Calculated properties

NaBiAsBr (R3m), neutral arsenic vacancy (V_As), 28 atoms per supercell | r2SCAN+D3(BJ) | calculated gap between filled and empty levels: 0.000 eV